DFT results

Si vacancy with added 4 H near the interface of SiO2 on the polar faces of 4H-SiC, 3.2 Å into the 4H-SiC from its (0001) silicon-face interface with SiO2 (interface 1)
functional: HISS
remark: one site in one model; shallow levels aren't counted
equilibrium defect charge for any Fermi-level position in the band gap of 4H-SiC: 0.00 e